Simulation summary

When Ba(N3)2 (R-3m) is calculated with r²SCAN, the ρ is 2.89 g/cm3, the energy relative to competing phases is 123 meV/atom and the cohesive energy per atom is 4.57 eV per atom. When Ba(N3)2 (P21/m) is measured, the density is 3.22 g/cm³.

When MoS3 (P-1) is calculated with HSE06+D3, the formation energy is -0.45 eV per atom. Experiment gives MoS3 (phase not stated) a formation enthalpy of -257.3 kJ/mol, or -0.6667 eV/atom (298 K).

We ran PBE on Y3Sc2Ge3 (P63/mcm) and found that its minimum plasma frequency over all directions is 1.59 eV, its maximum plasma frequency over all directions is 1.81 eV, its root mean square Fermi velocity is 1.97 10⁵ m/s, its product of bulk resistivity and electron mean free path is 38.3 10⁻¹⁶ Ω m², its resistivity × electron MFP, best axis is 29.4 10⁻¹⁶ Ω m² and its ρλ figure of merit along the least favorable axis is 45.2 10⁻¹⁶ Ω m².

When LiICl4 (C2/c) is calculated with HSE06, the calculated smallest valence-to-conduction band separation at the same k-point is 3.20 eV.

When K2TiTeO6 (Fm-3m) is calculated with r²SCAN, the effective mass of electrons is 0.45 m_e.

We ran HSE06 on NaBaBN2 (P4/nmm) and found that its calculated smallest valence-to-conduction band separation at the same k-point is 2.91 eV.

When BaNi2Zn3In6 (P6/mmm) is calculated with PBEsol, the ρ is 7.75 g/cm3 and the density of states at the Fermi level is 0.25 per eV per atom.

We ran PBE on BSeF (Amm2) (gap: HSE06, wavelength: 589, thickness: 500) and found that its calculated Kane parameter Ep for the transition across the lowest direct bandgap is 2.68 eV.

We ran r²SCAN on RuIrInSn3 (R3m) and found that its atomic volume is 21.3 Å^3/atom.

We ran r²SCAN on SrZrN2 (R-3m) and found that its electronic part of the relative permittivity at the r²SCAN level is 9.07.

We ran r2SCAN+rVV10 on Ba2BiI (R-3m) and found that its magnetization M is 0.00 μ_B/atom.

We ran r²SCAN on AgZnF3 (R-3c) and found that its calculated band gap is 2.19 eV.

We ran r²SCAN on Na2ZnGeS4 (C2/c) and found that its calculated band gap is 2.28 eV.

When Sc2GeB2 (Cmmm) is calculated with r²SCAN, the formation energy is -0.70 eV per atom.

When beta-K2CrO4 is calculated with HSE06, the calculated smallest valence-to-conduction band separation at the same k-point is 4.50 eV.

We ran r2SCAN+rVV10 on Pd2OCl2 (I41/amd) and found that its ρ is 5.08 g/cm3, its energy relative to competing phases is 40 meV/atom and its cohesive energy per atom is 3.50 eV per atom.